{"formula": "(111) face of bare platinum", "case": "ordered monolayer of the carboxylic acid C7HF5O2 (R-COOH → RCOO* + ½ H2, R = pentafluorophenyl), 3.75 molecules/nm², 2 per cell", "xc": "r2SCAN+rVV10 on rev-vdW-DF2 geometries", "remark": "not checked against measurements", "energy of reaction per attached molecule starting from the unfunctionalised substrate and the gas (negative if downhill) [eV]": -0.93, "substrate workfunction (WF) before SAM deposition [eV]": 5.83}
{"formula": "bare θ-TaN(0001), ending in Ta", "case": "ordered monolayer of the carboxylic acid C9H18O2 (R-COOH → RCOO* + ½ H2, R = octyl), 4.48 molecules/nm², 1 per cell", "xc": "rev-vdW-DF2", "remark": "not checked against measurements; the uncoated surface has a lower, rebuilt form; a carboxylate has bent over, and binds through its carbon too", "energy of reaction per attached molecule starting from the unfunctionalised substrate and the gas (negative if downhill) [eV]": -3.71, "grafting energy per unit area from the vapour onto the ungrafted surface (negative = favourable) [eV/nm²]": -16.6}